Crystal	Symmetry	Case	experiment	Functional	Remark	CBM effective mass [m_e]
magnesium zinc sulfide Mg6ZnS7	No. 166	-	-	PBE	-	0.41
SnSi4C5	R3m	-	-	PBE	-	0.39
ordered Sc0.5In0.5N	No. 8	-3.6% uniaxial strain along [100], other dimensions held	-	PBE	doubtful	0.35
Ag1 Cl6 Rb2 Sb1	No. 225	-	-	LDA (VWN)	-	0.34
ordered PbS0.5Se0.5	No. 59	-	-	PBE	doubtful	0.14
scandium zinc indium oxide Sc3Zn2InO8	No. 8	-	-	PBE	-	0.33
rubidium indium sulfide RbInS2	No. 122	-	-	PBEsol	-	0.31
S	No. 154	+0.75% biaxial strain in the (0001) plane	-	rev-vdW-DF2	-	0.61
Ge3Br2I4	P-3m1	-	-	LDA	-	0.44
Ba1 I2 P1 Sc1	No. 187	at 6 GPa	-	rVV10	doubtful	0.97
ordered Mg0.5Cd0.5Te	No. 156	+1.5% biaxial strain in the (0001) plane	-	WC	-	0.11
magnesium cadmium zinc sulfide MgCd3Zn2S6	No. 156	+2% biaxial strain in the (0001) plane	-	GLLB-SC	-	0.20
Rh2O3(II)-type In2O3	-	+1% biaxial strain in the (001) plane	unstrained In2O3 (cubic, Ia-3): electron mass 0.3 m_e	r2SCAN	-	0.17
ordered Al0.75In0.25N	No. 221	-	-	PBEsol	-	0.35
barium niobium tantalum oxide BaNb2Ta2O11	No. 166	-	-	PBE	-	0.89
strontium aluminum tantalum oxide Sr2AlTaO6	No. 123	+2.4% shear strain between [001] and [100]	-	revPBE	doubtful	0.43